Computed values

Q: What does HSE06 ΔSCF on r2SCAN+rVV10 geometries give for a surface O atom (bonded to H and Si, and to Ga of the adsorbate; donating an H bond to O; level with the adsorbate-free surface's top heavy atom) beside the adsorbed product of the step O-GaMe2* + O3 → O-GaMe(CH2-OOOH)* (earlier: GaMe3 binds at O-H and loses Me as CH4) on α-cristobalite SiO2(101) with 4.9 single silanols per nm² (coverage 0.61 per nm²) (remark: its lab check passed, but had no case like this; the product may have lower forms)?
A: The core-level O 1s binding energy (from the vacuum level of the adsorbate-free surface, calibrated to one measured line) is 539.28 eV and the core-level O 1s binding-energy shift (relative to the substrate's own line) is 1.33 eV.

Q: What does r2SCAN ΔSCF on r2SCAN+rVV10 geometries give for an O atom (in OH; bonded to H, and to Si of the surface; donating an H bond to O) of reacted O2 (split into 2 × OH (with H from the slab, on Si)) on 4H-SiC(0001), with one H on each top Si atom (coverage 1.02 per nm²) (remark: other products may be lower)?
A: The core-level O 1s binding energy (from the vacuum level of the adsorbate-free surface, calibrated to one measured line) is 537.01 eV.

Q: What does HSE06 ΔSCF on r2SCAN+rVV10 geometries give for a surface O atom (bonded to 2 Al, and to Hf of the adsorbate; level with the adsorbate-free surface's top heavy atom) beside the adsorbed product of the step O-H* + Hf(OMe)4 → O-Hf(OMe)3* + MeOH on (0001)-oriented α-Al₂O₃ with its surface hydroxylated to 15.3 bridging OH per nm² (at a coverage of 0.73/nm²) (remark: its lab check passed, but had no case like this; the product may have lower forms)?
A: The core-level O 1s binding energy (from the vacuum level of the adsorbate-free surface, calibrated to one measured line) is 533.55 eV and the core-level O 1s binding-energy shift (relative to the substrate's own line) is -0.60 eV.

Task: estimate the HSE06 ΔSCF on r2SCAN+rVV10 geometries result for an O atom (in C5HF6O2; bonded to C, and to Hf of the surface) of reacted hexafluoroacetylacetone (enol) (split into C5HF6O2 (on Hf) and H (on O)) on OH-terminated amorphous HfO₂ (6.7 OH nm⁻²) (at a coverage of 0.84/nm²) (remark: its lab check passed, but had no case like this; one small patch, and a learned potential made the glass; other products may be lower).
Answer: core-level O 1s binding energy (from the vacuum level of the adsorbate-free surface, calibrated to one measured line) 536.35 eV and core-level O 1s binding-energy shift (relative to the substrate's own line) 2.00 eV

Task: estimate the PBEsol ΔSCF on r2SCAN+rVV10 geometries result for an O atom (bonded to C; 4.1 Å above the adsorbate-free surface's top heavy atom) of intact adsorbed W(CO)6 on bare Si(100), with buckled dimers (p(2×2)) (coverage 0.85 per nm²) (remark: its lab check passed, but had no case like this; at best metastable, as a reacted form is lower; less sure, as electrons probably drifted into a level that the hole pulls down).
Answer: core-level O 1s binding energy (from the vacuum level of the adsorbate-free surface, calibrated to one measured line) 538.75 eV

Q: What does r2SCAN ΔSCF on r2SCAN+rVV10 geometries give for a surface O atom (bonded to 3 Mo, and to Si of the adsorbate; 0.2 Å above the adsorbate-free surface's top heavy atom; one of 2 alike) beside reacted trisilylamine (split into H6NSi3 (on Mo and O) and 3 × H (on Mo)) on O(2×1)/Mo(110) with threefold-hollow adsorption at θ_O = 0.5 (at a coverage of 0.89/nm²) (remark: its lab check passed, but had no case like this; other products may be lower)?
A: The core-level O 1s binding energy (from the Fermi level, calibrated to one measured line) is 531.62 eV.

Task: estimate the PBEsol ΔSCF on r2SCAN+rVV10 geometries result for an O atom (bonded to H and C; donating 2 H bonds to O) of intact adsorbed acetylacetone (enol) on Ru(0001)-(2×2) with 0.25 ML of O in hcp sites (at a coverage of 0.99/nm²) (remark: its lab check passed, but had no case like this).
Answer: core-level O 1s binding energy (from the Fermi level, calibrated to one measured line) 533.08 eV

Task: estimate the RPBE ΔSCF on r2SCAN+rVV10 geometries result for a surface O atom (bonded to 3 Ti; 0.1 Å below the surface's top heavy atom; one of 8 alike) of TiN(111) covered by 2/3 ML O + 1/3 ML OH, both on the N sites that continue the bulk lattice (remark: its lab check passed, but had no case like this; an idealized termination).
Answer: core-level O 1s binding energy (from the Fermi level, calibrated to one measured line) 530.04 eV

Task: estimate the PBEsol ΔSCF on r2SCAN+rVV10 geometries result for a surface O atom (bonded to 4 Zn; 1.0 Å below the surface's top heavy atom; one of 8 alike) of clean (101̄0) surface of wurtzite ZnO.
Answer: core-level O 1s binding energy (from the vacuum level, calibrated to one measured line) 535.99 eV and core-level O 1s binding-energy shift (relative to the substrate's own line) 0.38 eV

Q: What does PBEsol ΔSCF on r2SCAN+rVV10 geometries give for an O atom (bonded to C; one of 3 alike) of gaseous tricarbonyl(1,3-cyclohexadiene)ruthenium (Ru(chd)(CO)3) (isolated molecule) (remark: its lab check passed, but lacked some of these elements)?
A: The core-level O 1s binding energy (from the vacuum level, calibrated to one measured line) is 539.19 eV and the core-level O 1s binding-energy shift (relative to O bonded to 2 H in gaseous H2O) is -0.71 eV.

Task: estimate the PBEsol ΔSCF on r2SCAN+rVV10 geometries result for a surface O atom (bonded to Y, and to Mo of the adsorbate; 1.0 Å above the adsorbate-free surface's top heavy atom) beside the adsorbed product of the step O-H* + MoO2Cl2 → O-MoO2Cl* + HCl on hydroxylated (111) surface of bixbyite-type Y₂O₃ with a bridging OH coverage of 3.1 nm⁻² (at a coverage of 0.52/nm²) (remark: its lab check passed, but had no case like this; the product may have lower forms; less sure, as electrons probably drifted into a level that the hole pulls down).
Answer: core-level O 1s binding energy (from the vacuum level of the adsorbate-free surface, calibrated to one measured line) 535.80 eV and core-level O 1s binding-energy shift (relative to the substrate's own line) 2.66 eV

Q: What does r2SCAN ΔSCF on r2SCAN+rVV10 geometries give for an O atom (in ClMoO2; bonded to Mo, and to Ga of the surface) of the adsorbed product of the step MoO2Cl2 → MoO2Cl* + Cl* on bare β-Ga2O3(010) (coverage 0.73 per nm²) (remark: its lab check passed, but had no case like this; the surface is metastable, as it has a lower form; the product may have lower forms)?
A: The core-level O 1s binding energy (from the vacuum level of the adsorbate-free surface, calibrated to one measured line) is 536.94 eV, the core-level O 1s binding-energy shift (relative to the substrate's own line) is 0.60 eV, the initial-state part of the O 1s shift (relative to the substrate's own line) is 1.09 eV and the final-state (screening) part of the O 1s shift (relative to the substrate's own line) is -0.49 eV.

Q: What does r2SCAN ΔSCF on r2SCAN+rVV10 geometries give for an O atom (bonded to C and P; one of 3 alike) of gaseous triethoxyphosphine (P(OEt)3) (isolated gas-phase molecule)?
A: The core-level O 1s binding energy (from the vacuum level, calibrated to one measured line) is 537.74 eV, the core-level O 1s binding-energy shift (relative to O bonded to 2 H in gaseous H2O) is -2.16 eV, the initial-state part of the O 1s shift (relative to O bonded to 2 H in gaseous H2O) is 0.07 eV and the final-state (screening) part of the O 1s shift (relative to O bonded to 2 H in gaseous H2O) is -2.23 eV.

Task: estimate the HSE06 ΔSCF on r2SCAN+rVV10 geometries result for an O atom (in ClMoO2; bonded to Mo, and to Zr of the surface; one of 2 alike) of the adsorbed product of the step MoO2Cl2 → MoO2Cl* + Cl* on bare (1̄11) surface of monoclinic ZrO₂ (at a coverage of 0.75/nm²) (remark: its lab check passed, but had no case like this; the product may have lower forms).
Answer: core-level O 1s binding energy (from the vacuum level of the adsorbate-free surface, calibrated to one measured line) 536.35 eV and core-level O 1s binding-energy shift (relative to the substrate's own line) 1.18 eV

Task: estimate the r2SCAN ΔSCF on r2SCAN+rVV10 geometries result for a surface O atom (bonded to 2 Ti and 4 Sr; 2.0 Å below the surface's top heavy atom; one of 16 alike) of bare tetragonal SrTiO3(001), SrO-ended (remark: its lab check passed, but had no case like this; the real surface's full reconstruction is left out).
Answer: core-level O 1s binding energy (from the vacuum level, calibrated to one measured line) 532.16 eV, core-level O 1s binding-energy shift (relative to the substrate's own line) 0.71 eV, initial-state part of the O 1s shift (relative to the substrate's own line) 0.50 eV and final-state (screening) part of the O 1s shift (relative to the substrate's own line) 0.21 eV

Q: What does r2SCAN ΔSCF on r2SCAN+rVV10 geometries give for a surface O atom (bonded to Ga and In, and to Zn of the adsorbate; 0.1 Å below the adsorbate-free surface's top heavy atom) beside intact adsorbed ZnCl2 on bare amorphous InGaZnO₄ substrate (at a coverage of 0.86/nm²) (remark: its lab check passed, but had no case like this; one small patch, and a learned potential made the glass)?
A: The core-level O 1s binding energy (from the vacuum level of the adsorbate-free surface, calibrated to one measured line) is 536.50 eV, the core-level O 1s binding-energy shift (relative to the substrate's own line) is 0.47 eV, the initial-state part of the O 1s shift (relative to the substrate's own line) is 0.27 eV and the final-state (screening) part of the O 1s shift (relative to the substrate's own line) is 0.20 eV.

Q: What does r2SCAN ΔSCF give for an O atom (bonded to 3 Hf at 2.00 to 2.08 Å; 3.1 Å from the defect's centre; 4.4 Å into the monoclinic HfO2(010) from the electrode's outer plane) at interstitial O (1.7 Å into the monoclinic HfO2(010) from the electrode's outer plane) in a stack of monoclinic HfO2(010) between TiN(001) electrodes with 3.7 more O per nm² (remark: atoms' shifts narrowly missed their lab check; one small model of the interface; includes a wider rearrangement of the stack; the oxide's binding energies are probably too high)?
A: The core-level O 1s binding energy (from the Fermi level, calibrated to one measured line) is 530.75 eV.

Task: estimate the HSE06 ΔSCF on r2SCAN+rVV10 geometries result for clean rutile TiO₂(110).
Answer: core-level O 1s binding energy (interior line, about 4 Å deep, from the vacuum level, calibrated to one measured line) 536.14 eV

Task: estimate the HSE06 ΔSCF on r2SCAN+rVV10 geometries result for the hydroxylated (111) surface of bixbyite-type In₂O₃ with a bridging OH coverage of 3.4 nm⁻².
Answer: core-level O 1s binding energy (interior line, about 4 Å deep, from the vacuum level, calibrated to one measured line) 533.83 eV

Q: What does r2SCAN ΔSCF give for an O atom (bonded to 1 Al at 1.74 Å and 3 W at 2.03 to 2.41 Å; 1.2 Å outside the electrode's outer plane) in a stack of W(110)/a-Al₂O₃/W(110) (+6.2 O/nm²) (remark: atoms' shifts narrowly missed their lab check; one small model of the interface; the stack has a lower, rebuilt form; the oxide's binding energies are probably too high)?
A: The core-level O 1s binding energy (from the Fermi level, calibrated to one measured line) is 531.44 eV.

Task: estimate the PBEsol ΔSCF on r2SCAN+rVV10 geometries result for an O atom (in O2; bonded to O, and to 2 Cu of the surface) of reacted O3 (split into O2 (on Cu) and O (on Cu)) on bare Cu(111) (coverage 1.14 per nm²) (remark: other products may be lower).
Answer: core-level O 1s binding energy (from the Fermi level, calibrated to one measured line) 530.71 eV

Q: What does r2SCAN ΔSCF on r2SCAN+rVV10 geometries give for an O atom (bonded to 2 Al and 2 Ru of the surface) of reacted NO (split into N (on Al and Ru) and O (on Al and Ru)) on clean (110)-oriented RuAl surface (at a coverage of 1.00/nm²) (remark: its lab check passed, but had no case like this; other products may be lower)?
A: The core-level O 1s binding energy (from the Fermi level, calibrated to one measured line) is 529.55 eV.

Q: What does PBEsol ΔSCF on r2SCAN+rVV10 geometries give for an O atom (bonded to B and C; one of 3 alike) of gaseous trimethoxyborane (B(OMe)3) (isolated gas-phase molecule)?
A: The core-level O 1s binding energy (from the vacuum level, calibrated to one measured line) is 538.45 eV and the core-level O 1s binding-energy shift (relative to O bonded to 2 H in gaseous H2O) is -1.45 eV.

Q: What does PBEsol ΔSCF on HSE06 geometries give for the mean line of the regular O atoms inside the amorphous SiO2 in a stack of SiO₂ on strain-free, (001)-oriented Si₀.₂₅Ge₀.₇₅ (remark: one small model of the interface; the alloy is an ordered stand-in)?
A: The core-level O 1s binding energy (from the valence band maximum of Si0.25Ge0.75, calibrated to one measured line) is 533.29 eV.

Task: estimate the HSE06 ΔSCF on r2SCAN+rVV10 geometries result for an O atom (bonded to H and C, and to Ge of the surface) of intact adsorbed EtOH on Ge(100)-p(2×2) (clean, buckled dimers) (at a coverage of 0.78/nm²).
Answer: core-level O 1s binding energy (from the vacuum level of the adsorbate-free surface, calibrated to one measured line) 538.80 eV

Task: estimate the PBEsol ΔSCF on r2SCAN+rVV10 geometries result for an O atom (bonded to C; O-C 1.17 Å) of intact adsorbed CoCp(CO)2 on Ir(111)-(2×2)-O (θ = 1/4, fcc sites) (at a coverage of 0.98/nm²) (remark: its lab check passed, but had no case like this; partly dissociated, with a bond stretched by over 18%; at best metastable, as a reacted form is lower; a bond of the surface opens).
Answer: core-level O 1s binding energy (from the Fermi level, calibrated to one measured line) 531.13 eV